DFT results

- amorphous HfO2 with 6.7 OH per nm², WF6 adsorbed, 1.19 nm² cell: transition-state theory on rev-vdW-DF2//r2SCAN+rVV10 (remark: not checked against measurements; includes a rearrangement of the surface; one patch of a glass that a learned potential made) molecular desorption activation energy from the local Arrhenius slope at 250 °C 1.82 eV, log10 of the rate coefficient for molecular desorption in s⁻¹ at 150 °C -4.3, log10 of the rate coefficient for molecular desorption in s⁻¹ at 250 °C -0.1, log10 of the rate coefficient for molecular desorption in s⁻¹ at 350 °C 2.7, log10 of the rate coefficient for molecular desorption in s⁻¹ at 450 °C 4.7
- clean W(110), H2O adsorbed on a full inhibitor layer of butanethiol (bound by BuSH → C4H9* + S* + ½ H2; 2.7 per nm²), in-plane cell area 1.48 nm²: transition-state theory on rev-vdW-DF2//r2SCAN+rVV10 (remark: r2SCAN+rVV10 missed its lab check on layers' densities and losses; includes a rearrangement of the surface) molecular desorption activation energy from the local Arrhenius slope at 250 °C 0.30 eV, log10 of the rate coefficient for molecular desorption in s⁻¹ at 150 °C 12.2, log10 of the rate coefficient for molecular desorption in s⁻¹ at 250 °C 12.9
- amorphous SiO2 with a methylated surface, used as a model of SiOCH, having 2.8 Si-CH3 and 1.4 OH per square nanometer, H2O adsorbed on a full inhibitor layer of acetic acid (bound by AcOH + OH* → C2H3O2* + H2O; 0.7 per nm²), in-plane cell area 1.45 nm²: transition-state theory on optB88-vdW//r2SCAN+rVV10 (remark: r2SCAN+rVV10 missed its lab check on layers' densities and losses; one patch of a glass that a learned potential made; the slab may have a lower form) molecular desorption activation energy from the local Arrhenius slope at 250 °C 0.42 eV, log10 of the rate coefficient for molecular desorption in s⁻¹ at 150 °C 10.1, log10 of the rate coefficient for molecular desorption in s⁻¹ at 250 °C 11.1, log10 of the rate coefficient for molecular desorption in s⁻¹ at 350 °C 11.7, log10 of the rate coefficient for molecular desorption in s⁻¹ at 450 °C 12.2
- a-Si3N4 surface bearing 4.3 NH2 groups and 4.3 NH groups per nm², bis(tert-butylimido)bis(dimethylamido)molybdenum adsorbed on a full inhibitor layer of acetic acid (bound by AcOH + NH2* → C2H3O2* + NH3; 4.3 per nm²), in-plane cell area 1.16 nm²: transition-state theory on optB88-vdW//r2SCAN+rVV10 (remark: not checked against measurements; crowded by its periodic images; one patch of a glass that a learned potential made; the slab has a lower form; with estimated vibrations) molecular desorption activation energy from the local Arrhenius slope at 250 °C 1.16 eV, log10 of the rate coefficient for molecular desorption in s⁻¹ at 150 °C 5.9, log10 of the rate coefficient for molecular desorption in s⁻¹ at 250 °C 8.5, log10 of the rate coefficient for molecular desorption in s⁻¹ at 350 °C 10.3
- clean Pt(111), MoCl5 adsorbed on a full inhibitor layer of acetylacetone (enol) (bound by Hacac → C5H7O2* + ½ H2; 2.4 per nm²), less one molecule per cell,, in-plane cell area 1.67 nm²: transition-state theory on optB88-vdW//r2SCAN+rVV10 (remark: not checked against measurements; its electronic state is in doubt; with estimated vibrations) molecular desorption activation energy from the local Arrhenius slope at 400 °C 2.29 eV, log10 of the rate coefficient for molecular desorption in s⁻¹ at 250 °C -3.9, log10 of the rate coefficient for molecular desorption in s⁻¹ at 400 °C 1.0, log10 of the rate coefficient for molecular desorption in s⁻¹ at 550 °C 4.1
- clean Ru(0001), HfI4 adsorbed on a full inhibitor layer of butanal (bound by butanal → C4H7O* + ½ H2; 3.8 per nm²), less one molecule per cell,, in-plane cell area 1.57 nm²: transition-state theory on optB88-vdW//r2SCAN+rVV10 (remark: not checked against measurements; with estimated vibrations) molecular desorption activation energy from the local Arrhenius slope at 250 °C 2.23 eV, log10 of the rate coefficient for molecular desorption in s⁻¹ at 150 °C -8.1, log10 of the rate coefficient for molecular desorption in s⁻¹ at 250 °C -3.0, log10 of the rate coefficient for molecular desorption in s⁻¹ at 350 °C 0.5
- bare amorphous Al2O3, methoxo(methyl)bis(methylcyclopentadienyl)hafnium adsorbed, 1.11 nm² cell: transition-state theory on rev-vdW-DF2//r2SCAN+rVV10 (remark: this method missed its lab check on desorption; one patch of a glass that a learned potential made; the adsorbed molecule has a nearly broken bond) molecular desorption activation energy from the local Arrhenius slope at 250 °C 2.35 eV, log10 of the rate coefficient for molecular desorption in s⁻¹ at 150 °C -7.2, log10 of the rate coefficient for molecular desorption in s⁻¹ at 250 °C -1.8, log10 of the rate coefficient for molecular desorption in s⁻¹ at 350 °C 1.8, log10 of the rate coefficient for molecular desorption in s⁻¹ at 450 °C 4.4
- clean Mo(110), MoCl5 adsorbed on a full inhibitor layer of butylphosphonic acid (bound by BuPO3H2 → PC4H10O3* + ½ H2; 5.9 per nm²), less one molecule per cell,, in-plane cell area 1.54 nm²: transition-state theory on r2SCAN+rVV10 (remark: not checked against measurements; each molecule is taken to wait as the bound ion; the adsorbed precursor is ionized, so this holds only at about one per cell; the reference layer relaxed to a lower form; with estimated vibrations) molecular desorption activation energy from the local Arrhenius slope at 400 °C 2.17 eV, log10 of the frequency factor for molecular desorption in s⁻¹ at 400 °C 16.8, log10 of the rate coefficient for molecular desorption in s⁻¹ at 250 °C -4.1, log10 of the rate coefficient for molecular desorption in s⁻¹ at 400 °C 0.6, log10 of the rate coefficient for molecular desorption in s⁻¹ at 550 °C 3.6
- bare Cu(111), methoxo(methyl)bis(methylcyclopentadienyl)hafnium adsorbed, 1.48 nm² cell: transition-state theory on rev-vdW-DF2//r2SCAN+rVV10 (remark: this method missed its lab check on desorption) molecular desorption activation energy from the local Arrhenius slope at 250 °C 0.82 eV, log10 of the rate coefficient for molecular desorption in s⁻¹ at 150 °C 8.3, log10 of the rate coefficient for molecular desorption in s⁻¹ at 250 °C 10.2, log10 of the rate coefficient for molecular desorption in s⁻¹ at 350 °C 11.5, log10 of the rate coefficient for molecular desorption in s⁻¹ at 450 °C 12.4